Calculated properties

hexagonal Hf6AlSiC4 (P-6m2), keeping the W6AlSiC4 lattice | DFT (PBEsol) | average nearest-neighbor distance ⟨d_NN⟩ 2.226 Å | mean radius of the first coordination shell around the hafnium site 2.165 Å
tetragonal ZrMoC2 (P4/mmm), keeping the TaMoC2 lattice | r2SCAN meta-GGA | average nearest-neighbor distance ⟨d_NN⟩ 2.208 Å | avg. NN distance at the Zr site (6 neighbors) 2.209 Å
monoclinic Co3NiCu2 (Cm), under uniaxial strain of +2% in the [010] direction, other dimensions fixed | DFT (PBE) | average nearest-neighbor distance ⟨d_NN⟩ 2.456 Å | shortest bond length from Co to its first coordination sphere 2.412 Å | longest Co bond length in the first coordination shell 2.601 Å
Ba2SnGeSe4, 2D slab, keeping the Ba2SnGeS4 lattice | DFT-LDA | average nearest-neighbor distance ⟨d_NN⟩ 2.804 Å | geometric thickness (center to center of the outermost atoms) 9.298 Å | mean radius of the first coordination shell around the selenium site 2.971 Å
trigonal CdSn2SSe2 (P3m1), keeping the PbSn2SSe2 lattice | DFT (PBEsol) | average nearest-neighbor distance ⟨d_NN⟩ 2.824 Å | avg. NN distance at the Cd site (6 neighbors) 2.877 Å
trigonal ScInAl2N4 (P3m1), keeping the ScGaAl2N4 lattice | DFT-LDA | average nearest-neighbor distance ⟨d_NN⟩ 1.901 Å | avg. NN distance at the In site (4 neighbors) 2.044 Å
trigonal Ga2CS (P3m1), keeping the Al2CS lattice | DFT (PBE) | average nearest-neighbor distance ⟨d_NN⟩ 2.074 Å | mean radius of the first coordination shell around the gallium site 2.013 Å
hexagonal CrVAs2Cl2 (P-6m2), keeping the CrTaAs2Cl2 lattice | rev-vdW-DF2 | average nearest-neighbor distance ⟨d_NN⟩ 2.436 Å | avg. NN distance at the V site (6 neighbors) 2.500 Å
TiSTe, sheet | r2SCAN meta-GGA | average nearest-neighbor distance ⟨d_NN⟩ 2.536 Å | geometric thickness (center to center of the outermost atoms) 3.064 Å | a-axis lattice constant 3.611 Å | avg. NN distance at the Ti site (3 neighbors) 2.404 Å
trigonal Cu2InScO4 (P-3m1), keeping the Cu2InAlO4 lattice | DFT (PBE) | average nearest-neighbor distance ⟨d_NN⟩ 1.889 Å | avg. NN distance at the Sc site (6 neighbors) 2.077 Å
tetragonal ordered In0.5Ga0.5As (P4/mmm), keeping the InGaSb2 lattice | r2SCAN meta-GGA | average nearest-neighbor distance ⟨d_NN⟩ 2.834 Å | avg. NN distance at the As site (9 neighbors) 3.164 Å
MgCdMnO3 (P3m1), on the lattice of MgCdZnO3 | DFT (PBEsol) | average nearest-neighbor distance ⟨d_NN⟩ 2.009 Å | avg. NN distance at the Mn site (4 neighbors) 2.003 Å